Q: What does r²SCAN give for Sb-substituted wurtzite AlN (16.7% cation-site substitution) (zero stress, one Al₄₀Sb₈N₄₈ special quasirandom structure (SQS), single-domain) (remark: the same calculation in r2SCAN+rVV10 missed its lab check)?
A: The piezoelectric strain coefficient d33 is 3.1 pm/V, the piezoelectric strain coefficient d31 is -0.8 pm/V, the piezoelectric strain coefficient d15 is -0.7 pm/V and the piezoelectric strain coefficient d33,f of a laterally clamped film, along c is 2.60 pm/V.

Task: estimate the LDA result for polar orthorhombic (Pca21) ZrO2 with S on 3.12% of the anion sites (0 GPa, relaxed Zr₃₂O₆₂S₂ supercell, single domain, 1-axis on the long axis, 3-axis on the polarization vector as defined from cubic fluorite) (remark: not checked against measurements).
Answer: piezoelectric strain coefficient d33 -4.3 pm/V, piezoelectric strain coefficient d31 0.1 pm/V, piezoelectric strain coefficient d32 -3.2 pm/V, piezoelectric strain coefficient d15 -1.9 pm/V, piezoelectric strain coefficient d24 9.7 pm/V and piezoelectric strain coefficient d33,f of a laterally clamped film, along c -5.51 pm/V

Q: What does LDA give for Pca2₁ Hf₀.₅Zr₀.₅O₂ with 18.8% Ge on the cation sites (unstressed, one Hf₁₃Zr₁₃Ge₆O₆₄ special quasi-random structure, single-domain, long axis labelled 1, positive 3 along the polarization relative to the fluorite parent phase) (remark: not checked against measurements)?
A: The piezoelectric strain coefficient d33 is -1.5 pm/V, the piezoelectric strain coefficient d31 is -7.0 pm/V, the piezoelectric strain coefficient d32 is -3.1 pm/V, the piezoelectric strain coefficient d15 is -15.1 pm/V, the piezoelectric strain coefficient d24 is 20.6 pm/V and the piezoelectric strain coefficient d33,f of a laterally clamped film, along c is -4.29 pm/V.

Task: estimate the PBEsol result for wurtzite AlN with Hf on 8.33% of the cation sites and C on 8.33% of the anion sites (stress-free, one quasi-random Al44Hf4C4N44 cell, single domain) (remark: the same calculation in r2SCAN+rVV10 missed its lab check).
Answer: piezoelectric strain coefficient d33 9.7 pm/V, piezoelectric strain coefficient d31 -3.6 pm/V, piezoelectric strain coefficient d15 -2.4 pm/V and piezoelectric strain coefficient d33,f of a laterally clamped film, along c 7.21 pm/V